DFT results

N12 gives the (100) surface of BeHg3S4 in I-42m (5.6 Å film) a calculated smallest direct gap of 1.234 eV. hybrid DFT (HSE06) gives Zn2SnGeP4 in I-4 a calculated widest gap near the Fermi level of 1.944 eV and a calculated gap between filled and empty levels of 1.944 eV.